r2SCAN gives Ag₂TeSe₂S in Cmc2₁, #36 an electronic band gap at the r2SCAN level without SOC of 1.38 eV. r2SCAN predicts that intermetallic CaYCu₄ in Immm, #71 has a N(E_F) of 0.58 per eV per atom. r²SCAN+U gives beta-Co2As2O7 in C2/m a net spin moment of 0.00 μB/atom. r2SCAN gives Ta2WCo9 in P4/mmm a net spin moment of 0.37 μB/atom. Measurements on Li2WO4 (R-3) find an optical gap of 3.5 eV (indirect-transition Tauc fit, Kubelka-Munk Tauc plot). HSE06 predicts that lithium tungstate-I has a calculated direct band gap of 6.83 eV, a calculated band gap including spin-orbit coupling of 6.74 eV and a calculated minimum direct band gap with spin-orbit coupling of 6.79 eV. r2SCAN gives scandium silicide (Sc₅Si₃) in P6₃/mcm, #193 an Im ε_inter at ħω = 3 eV of 12 and an Im ε_inter at ħω = 5 eV of 8.4. r2SCAN predicts that SrPdSn in P21/c has a reflectance at 450 nm of 44 %, a reflectance at 550 nm of 54 %, a reflectance at 633 nm of 58 % and a reflectance at 650 nm of 57 %. r²SCAN+U+rVV10 predicts that yttrium chromium bromide (YCrBr₆) in C2, #5 has a Cr local moment of 2.91 μ_B. r2SCAN gives intermetallic Au₄ZnBi in P4/mmm, #123 an energy width ΔE of the hyperbolic window of 0.00 eV and an average interband ε₂ between 800 and 2500 nm of 63. r2SCAN predicts that Cu4Ag3 in I4/mmm has a Cu 3d electron count per atom (filled states) of 9.8, a band center ε_3d − E_F of occupied Cu states of -2.87 eV, an Ag 4d electron count per atom (filled states) of 9.9 and a band center ε_4d − E_F of occupied Ag states of -4.93 eV. HSE06 gives AlS in R-3m a calculated VBM–CBM gap of 2.12 eV. r2SCAN gives yttrium magnesium oxide (Y₃MgO) in Pm3̄m, #221 a ratio of absorption cross-section to particle volume for a small sphere suspended in water at wavelengths of 400 to 700 nm of 19 μm²/μm³ and a ratio of absorption cross-section to particle volume for a small sphere suspended in water at wavelengths of 700 to 1350 nm of 6.9 μm²/μm³. r2SCAN gives intermetallic CaLaRh₂ in Fm3̄m, #225 a mean Bader basin volume V_Bader of Ca of 12.7 Å3, a mean Bader basin volume V_Bader of La of 20.6 Å3 and a mean Bader basin volume V_Bader of Rh of 25.7 Å3. HSE06 predicts that Sr2HoReO6 in Fm-3m (remark: 4f levels left out) has a calculated direct band gap of 1.30 eV. r2SCAN gives Ti2CoAs in P21/m a G of 80.0 GPa, a Young's modulus of 203 GPa, a Poisson ratio of 0.27, a density of 6.45 g/cm^3, a hydrostatic bulk modulus of 144 GPa and an elastic anisotropy (universal index) of 0.55. r2SCAN predicts that CaMgOS in Pca21 has an electron effective mass along the c axis of 0.35 m_e, a conduction-band effective mass along a of 0.37 m_e and an electron effective mass along [010] of 28 m_e. r2SCAN predicts that iridium tin germanide (IrSn₃Ge) in C2/m, #12 has a L* of 82, an a* (CIELAB colour) of 1, a CIELAB b* of 0.00 and a CIE 1976 a,b chroma of 1. r2SCAN gives intermetallic V₅Pt₄Ga in P4/mmm, #123 a largest spin magnetic moment in an atom-centered sphere of 1.60 μ_B. r²SCAN+U predicts that cerium osmium bromide (Ce₆OsBr₁₀) in P1̄, #2 has an E_above_hull of 0.0 meV atom⁻¹ and a density of 4.95 g/cm^3. r2SCAN predicts that yttrium silver tin sulfide (YAgSnS₃) in P2₁/m, #11 has a volume per atom of 23.3 Å³/atom. r2SCAN predicts that hafnium ruthenium germanide (HfRuGe) in P6̄2m, #189 has a Ge 4p electron count per atom (filled states) of 3.0 and a band center ε_4p − E_F of occupied Ge states of -3.98 eV. r2SCAN gives ScRu4B4 in I41/acd a C11 of 410 GPa, a C12 of 191 GPa, a C13 of 193 GPa, a C33 of 406 GPa, a C44 of 99.4 GPa and a C66 of 90.2 GPa. r2SCAN gives CsYSiO4 in P21/m a NN Si–O separation of 1.62 Å, a NN Y–O separation of 2.27 Å and a NN Cs–O separation of 2.94 Å. r²SCAN+rVV10 gives CsPuSeF₂ in Cmcm, #63 a plasma energy of 0.31 eV, a √⟨v_F²⟩ of 2.44 ×10⁵ m/s, an ω_p,min of 0.01 eV, a largest principal plasma frequency of 0.40 eV, a resistivity scaling figure of merit ρλ for the best axis of 789 ×10⁻¹⁶ Ω m² and a charge-current spin polarization P_j of 100 %.